a-SiO₂ at a surface coverage of 4.1 OH/nm², reaction (O)2GaMe* + H2O → (O)2Ga(OH)* + CH4 (co-reactant's ligand exchange; following O-H* + GaMe3 → O-GaMe2* + CH4 and then O-H* + O-GaMe2* → (O)2GaMe* + CH4; the grafted Ga is bonded to two O of the surface), simulation cell of area 1.45 nm²; transition-state theory on r2SCAN+rVV10 (remark: this method missed its lab check on barriers; one patch of a glass that a learned potential made); log10 reaction rate (s⁻¹ per free site, from the gas, 1 Torr, 300 °C): -2.4; log10 reaction rate (s⁻¹ per free site, from the gas, 1 Torr, 400 °C): -1.6; base-10 logarithm of the forward reaction rate constant (s⁻¹) from the adsorbed complex at 100 °C: -7.9; base-10 logarithm of the forward reaction rate constant (s⁻¹) from the adsorbed complex at 200 °C: -3.5; base-10 logarithm of the forward reaction rate constant (s⁻¹) from the adsorbed complex at 300 °C: -0.6; base-10 logarithm of the forward reaction rate constant (s⁻¹) from the adsorbed complex at 400 °C: 1.4